DFT (PBEsol) predicts that CaScTaIr2 in I-4m2 has a bulk modulus of 135 GPa.